DFT results

* HgBe₅Te₆ in No. 8: PBEsol minimum optical phonon frequency ω_min at the Γ point (imaginary modes negative) 47.12 1/cm, ⟨ε∞⟩ 8.562, polarization-averaged long-wavelength refractive index 2.926
* SiSSe in No. 156: PBE+D3(BJ) minimum optical phonon frequency ω_min at the Γ point (imaginary modes negative) 177.6 1/cm